Simulation summary

| crystal | system | theory | d$_{reactant}$(Ru-N), leaving ligand [Å] | summed Wiberg-Mayer bond order to the departing ligand | relaxed bond stiffness (inverse compliance) of the bond being cleaved [N/m] | total Bader charge of the departing ligand in the reactant complex [e] | non-ZPE-corrected dissociation energy to fragments in their unrelaxed geometries [kJ/mol] |
|---|---|---|---|---|---|---|---|
| the gas-phase reaction Ru(CO)4(NCMe) → Ru(CO)4 + MeCN | NCMe: acetonitrile | PBE0-D3(BJ) | 2.074 | 0.37 | 159 | 0.03 | 161 |